First-principles data

r²SCAN+rVV10 run on rhombohedral Tl4Tb3ErS8 (#166) (remark: 4f levels left out) finished: energy above hull = 1 meV/atom, density = 6.94 g/cm³, formation energy with spin-orbit coupling = -1.699 eV/atom
r2SCAN run on LaTa2O5N (Pc) finished: volume = 13.1 Å³/atom
r²SCAN+rVV10 run on Zn4MnTe5 (I-4) finished: distance to the next valence band of its spin = 0.00 eV
r2SCAN run on cubic DyGa3 (#221) finished: permittivity at 633 nm (ε1) = -12, permittivity at 633 nm (ε2) = 35